Calculated properties

Formula & Space group & Case & Functional & Remark & Surface energy per unit area [J/m2] \\
\hline
CsNa$_{2}$H$_{2}$F & Immm, orthorhombic & (010) facet, 4.6 Å film & PBEsol & - & 0.20 \\
WV2O6 & P42/mnm & (100) surface, 7.0 Å film & r2SCAN & doubtful: the cells may be in different spin or electronic states, so their differences needn't come from the stated change & 1.18 \\
Y$_{2}$ZnGa$_{3}$ & P3m1, trigonal & (11$\bar{2}$0) facet, 8.7 Å film & WC & doubtful: it includes the strain energy of another functional's geometry & 1.44 \\
V$_{2}$GaC & R3m, rhombohedral & (11$\bar{2}$0) facet, 4.3 Å film & PBEsol & - & 2.77 \\
MgZrN$_{2}$ & I4$_{1}$/amd, tetragonal & (110) facet, 4.7 Å film & HSE06 & - & 3.08 \\
Ni$_{2}$As & Fm$\bar{3}$m, cubic & (111) facet, 12.5 Å film & BLYP & doubtful: it includes the strain energy of another functional's geometry & 0.68 \\
Ca$_{3}$Mg$_{4}$ & I4/mmm, tetragonal & (101) facet, 11.1 Å film & r2SCAN & - & 0.73 \\
Ga$_{2}$Al$_{3}$As$_{3}$Sb$_{2}$ & Imm2, orthorhombic & (100) facet, 8.3 Å film & optB86b-vdW & doubtful: it includes the strain energy of another functional's geometry & 0.75 \\
orthorhombic BeSiN$_{2}$ & Pna2$_{1}$, orthorhombic & (100) facet, 7.5 Å film & BEEF-vdW & doubtful: it includes the strain energy of another functional's geometry & 2.47 \\
Pt$_{8}$Sn & I4/mmm, tetragonal & (110) facet, 11.8 Å film & optB88-vdW & doubtful: it includes the strain energy of another functional's geometry & 2.11 \\
Mo2CSi & P-6m2 & (11-20) surface, 7.4 Å film & MS-B86bl & doubtful: it includes the strain energy of another functional's geometry & 2.48 \\
MnFe$_{4}$Al$_{3}$ & P4/mmm, tetragonal & (110) facet, 9.9 Å film & PBEsol & - & 2.47 \\
MgNi & P6$_{3}$/mmc, hexagonal & (10$\bar{1}$0) facet, 4.3 Å film & MACE-MPA-0 (machine-learned potential) & - & 1.34 \\
NbFeGe & Pnma, orthorhombic & (100) facet, 12.5 Å film & r²SCAN+rVV10 & - & 2.97 \\
TiV$_{2}$Ir & Ama2, orthorhombic & (110) facet, 9.8 Å film & r²SCAN+SOC & doubtful: it includes the strain energy of another functional's geometry & 3.06 \\
CsPbAs & R3m, rhombohedral & (010) facet, 19.6 Å film & r²SCAN+rVV10 & - & 0.43 \\